DFT results

Task: estimate the r²SCAN result for Au2HfAl [P63/mmc].
Answer: shear modulus of elasticity 53.8 GPa, Young modulus 145 GPa, lateral contraction ratio ν 0.35, crystal density 13.7 g cm⁻³, bulk modulus (K) 156 GPa and elastic anisotropy (universal index) 0.07

Q: What does r²SCAN give for Ag1 Au2 Sr5 [I4/mcm, no. 140]?
A: The E_f is -0.51 eV per atom.

Task: estimate the r2SCAN+rVV10 shifted to the HSE06 gap result for Cl5 Na1 Rb1 Y1 [C2/c, no. 15].
Answer: long-wavelength refractive index 1.61, electronic dielectric constant 2.61, real refractive index (589 nm) 1.64, Δn (long-wavelength limit) 0.019, birefringence Δn at 589 nm 0.021 and constringence 42

Task: estimate the r2SCAN+U result for Li3MnO4 [Pmn21].
Answer: V_zz at the Mn nucleus 0.32 ×10²¹ V/m², manganese electric field gradient (EFG) asymmetry parameter 0.02, size of the Mn NMR quadrupolar coupling C_Q 2.56 MHz and highest pure quadrupole resonance frequency of manganese 0.769 MHz

Task: estimate the r2SCAN+rVV10 result for BiZr2Se6 [C2/m].
Answer: DOS at E_F with SOC 0.28 per eV per atom

Task: estimate the r²SCAN result for Tb2FeGa8 [P4/mmm].
Answer: average partial charge on terbium by Bader partitioning 1.33 e, average partial charge on iron by Bader partitioning -0.22 e and average partial charge on gallium by Bader partitioning -0.30 e

Q: What does r²SCAN give for Bi1 P2 S7 Tl1 [P2_1/c, no. 14]?
A: The electron occupation of the 6s subshell per thallium atom is 2.0, the occupied Tl 6s band centre relative to the VBM is -3.84 eV, the electron occupation of the 6p subshell per thallium atom is 0.8, the electron occupation of the 6s subshell per bismuth atom is 2.0, the occupied Bi 6s band centre relative to the VBM is -9.75 eV and the electron occupation of the 6p subshell per bismuth atom is 2.1.

Task: estimate the r²SCAN result for Ag3 As2 Na3 [R-3m, no. 166].
Answer: nearest-neighbour Ag–As distance 2.56 Å and nearest-neighbour Na–As distance 2.94 Å